Calculated properties

TiMo5Al2 [#115], Zn_Al defect, dopant: Zn, 25%
functional: HSE06
density of states within about 0.4 eV of the Fermi level: 0.503 states/eV per atom

Mg7In2Ga [P3m1]
functional: HSE06
density of states within about 0.4 eV of the Fermi level: 0.290 states/eV per atom

LaO2 [#2]
functional: PBEsol
density of states within about 0.4 eV of the Fermi level: 0.732 states/eV per atom

Sc2FeC2 [#12], Ni_Fe defect, 1 in every 6 substituted
functional: r2SCAN
density of states within about 0.4 eV of the Fermi level: 0.474 states/eV per atom
spin polarisation near the Fermi level: -14.58 %
net spin moment of the cell: 7.889 μB
largest spin moment on one atom: 1.867 μB

tantalum heminitride (Ta2N) [#162]
functional: HSE06
density of states within about 0.4 eV of the Fermi level: 0.277 states/eV per atom

Y6SbP2S3 [#12], Te_P defect, dopant: Te, 12.5%
functional: AM05
density of states within about 0.4 eV of the Fermi level: 0.340 states/eV per atom

phi-AgIn2 [I4/mcm], Ta substituting for In, 1 in 16
functional: PBEsol
density of states within about 0.4 eV of the Fermi level: 0.454 states/eV per atom

YAl6 [P4/nbm], neutral Y-on-Al antisite (5-fold site), 28-atom cell
functional: r2SCAN
density of states within about 0.4 eV of the Fermi level: 0.364 states/eV per atom

Cu5Sn [#216], V_Cu (q = 0) defect (16-fold site), simulation box of 24 atoms
functional: HSE06
density of states within about 0.4 eV of the Fermi level: 0.334 states/eV per atom

Ti6Cr2C3N5 [#1]
functional: HSE06
density of states within about 0.4 eV of the Fermi level: 0.172 states/eV per atom
spin polarisation near the Fermi level: -41.52 %
largest spin moment on one atom: 2.306 μB

CrMn2Pt [#123], O_i (q = 0) defect, simulation box of 32 atoms
functional: PBEsol
remark: doubtful
density of states within about 0.4 eV of the Fermi level: 0.866 states/eV per atom
spin polarisation near the Fermi level: -19.93 %
net spin moment of the cell: 13.85 μB
largest spin moment on one atom: 1.984 μB

Sn3SiGe4 [#25]
functional: HSE12s
density of states within about 0.4 eV of the Fermi level: 0.035 states/eV per atom

Au3Cu4 [#69]
functional: PBEsol
density of states within about 0.4 eV of the Fermi level: 0.288 states/eV per atom

Sc3Hf5N8 [#166], Hf_Sc (q = 0) defect, simulation box of 32 atoms
functional: r²SCAN+SOC
density of states within about 0.4 eV of the Fermi level: 0.262 states/eV per atom

WCo4NiSi9 [#160]
functional: AM05
density of states within about 0.4 eV of the Fermi level: 0.323 states/eV per atom

Ta5Sb4 [#87], V_Ta (q = 0) defect (13-fold site), simulation box of 27 atoms
functional: r2SCAN
density of states within about 0.4 eV of the Fermi level: 0.448 states/eV per atom

Ti6Ir7Al16 [Fm-3m], Rh substituting for Ir (site 2 of 2), 1 in 7
functional: HSE06
density of states within about 0.4 eV of the Fermi level: 0.395 states/eV per atom

Ba2Mg4Sn3Sb [#115]
functional: BEEF-vdW
density of states within about 0.4 eV of the Fermi level: 0.238 states/eV per atom

Mg3Y2Cu [#166], V_Cu (q = 0) defect, simulation box of 24 atoms
functional: HSE06
density of states within about 0.4 eV of the Fermi level: 0.693 states/eV per atom

Ti5NbIr6 [#71], V_Ti (q = 0) defect (next to 8 Ir, 2 Nb and 2 Ti), simulation box of 24 atoms
functional: MVS
density of states within about 0.4 eV of the Fermi level: 0.638 states/eV per atom

Sr2Mg6Zn3 [#157], V_Sr (q = 0) defect, simulation box of 33 atoms
functional: HSE06
density of states within about 0.4 eV of the Fermi level: 0.524 states/eV per atom

CV2 [#164], Se_C defect, 1 in every 9 substituted
functional: r²SCAN+SOC
density of states within about 0.4 eV of the Fermi level: 0.607 states/eV per atom

La2IrRh3Ga4 [#115], N_i (q = 0) defect, simulation box of 30 atoms
functional: PBEsol
density of states within about 0.4 eV of the Fermi level: 0.438 states/eV per atom

Ca3Ga4Al2 [#12], Al_Ca (q = 0) defect (13-fold site), simulation box of 27 atoms
functional: PBEsol
density of states within about 0.4 eV of the Fermi level: 0.404 states/eV per atom

CaAg2Sn [#59]
functional: PBEsol
density of states within about 0.4 eV of the Fermi level: 0.245 states/eV per atom

Zr2TiSi2 [#127], vanadium substituting for Ti, 1 in every 6 substituted
functional: HSEsol
density of states within about 0.4 eV of the Fermi level: 0.610 states/eV per atom

niobium(II) sulfide (NbS) [#187], Se_S defect, dopant: Se, 12.5%
functional: AM05
remark: doubtful: the cells may differ in a second way, such as a distortion that only some of them made, so their differences needn't come from the stated change
density of states within about 0.4 eV of the Fermi level: 0.571 states/eV per atom

orthorhombic Cu2GeSe3 [Imm2], Cl substituting for Se (next to 3 Cu and 1 Ge), 1 in 15
functional: PBEsol
remark: doubtful: it relaxed to a cell whose proportions differ from the given one's by over 8%
density of states within about 0.4 eV of the Fermi level: 0.279 states/eV per atom

Ru2Si [#62], Fe_Ru defect (site 2 of 2), 1 in every 16 substituted
functional: r2SCAN
density of states within about 0.4 eV of the Fermi level: 0.717 states/eV per atom
spin polarisation near the Fermi level: -1.50 %
net spin moment of the cell: 2.286 μB
largest spin moment on one atom: 2.802 μB

RuPdGaAl [F-43m]
functional: r2SCAN
density of states within about 0.4 eV of the Fermi level: 0.341 states/eV per atom

ZnC [P-3m1], B substituting for C, 1 in 18
functional: HSE06+D3(BJ)
density of states within about 0.4 eV of the Fermi level: 0.125 states/eV per atom

Fe2AlSi [#221]
functional: TM
density of states within about 0.4 eV of the Fermi level: 0.848 states/eV per atom